We ran r²SCAN on Cl substituting for Ru at the Σ5 (210)[001] symmetric tilt grain boundary in CsCl-type RuAl (substituting on the most compressed Ru site, one solute atom per 1.19 nm²) (remark: not checked against measurements) and found that its E$_{seg}$ vs. substitutional solute in bulk RuAl (E$_{seg}$ < 0: segregation favored) is 0.14 eV.